[r²SCAN shifted to the HSE06 gap] Cs2H2P2O7 (C2/c): long-wavelength index of refraction = 1.56, optical dielectric constant = 2.43, real refractive index (589 nm) = 1.57, optical anisotropy Δn in the long-wavelength limit = 0.031, birefringence at 589 nm = 0.032, Abbe number = 79
[DFT-r2SCAN] GaZn2Ca6 (Immm): worst-axis ρ_0λ = 38.0 ×10⁻¹⁶ Ω m², spin polarization of the current = 18 %
[DFT-r2SCAN] ScCu2Zn2 (I4/mmm): Fermi-level density of states = 0.47 per eV per atom
[DFT-r2SCAN] Zn2Mg3Y2 (C2/m): imaginary dielectric function ε_2 (interband only) at 3 eV = 7.9, imaginary dielectric function ε_2 (interband only) at 5 eV = 5.1